Simulation summary

Formula  Space group  System  experimental value  Functional  Remark  Electron affinity [eV]
monoclinic ordered Mg₀.₂Cd₀.₈Se₀.₄Te₀.₆  Cm  (010)-oriented surface, t_film = 6.7 Å  -  HSE  -  3.55
trigonal ordered Cd₀.₇₅Hg₀.₂₅Te  P3m1  (11-20)-oriented surface, t_film = 9.2 Å  -  r²SCAN  -  3.84
In7GaSe8  -  neutral Se vacancy (site 1 of 4) in a sheet, 32-atom cell  -  r2SCAN+D3(BJ)-ATM  doubtful  4.55
cubic IK₂O₆Y  Fm-3m  (110)-oriented surface, t_film = 5.8 Å  -  HSE  -  2.89
orthorhombic Ag₂GeS₂Te  Imm2  (010)-oriented surface, t_film = 11.9 Å  -  HISS  -  4.35
tetragonal Cl₄Cs₂Mg  I4/mmm  (100)-oriented surface, t_film = 5.1 Å  -  MVS  -  0.47
InAl3P2As2  R3m  (11-20) surface, 10.0 Å film  -  rev-vdW-DF2  -  4.40
trigonal Pb₂SrTe₃  P-3m1  (11-20)-oriented surface, t_film = 4.6 Å  -  r2SCAN+rVV10  -  2.72
monoclinic Pb₄S₃Se₂Sn  Cm  (010)-oriented surface, t_film = 6.3 Å  -  vdW-DF-cx  -  3.83
Pb3SnSe4  -  (110) film, about 12 Å thick ({100} on the underlying cubic axes), with Cd for the outermost Sn  -  HSE  -  3.38
tetragonal ordered CuIn₀.₅Al₀.₅Te₂  I-42m  (100)-oriented surface, t_film = 12.2 Å  -  optPBE-vdW  -  3.97
YMoN3  P21/m  (110) surface, 11.9 Å film  -  HISS+SOC  -  3.59
stishovite (SiO2)  P42/mnm  (100) surface, 8.4 Å film  SiO2 (amorphous): electron affinity = 0.9 eV (298 K)  MVS  -  3.16
tetragonal Na₃TaS₄ (sodium tetrathiotantalate)  I-42m  (100)-oriented surface, t_film = 9.2 Å  -  HSE  -  3.59
Cs2OsCl5Br  I4mm  (100) surface, 14.6 Å film  -  HSE  -  4.91
rhombohedral BSe (boron monoselenide)  R3m  ultrathin sheet, 2-layer-thick film  -  rVV10  -  3.30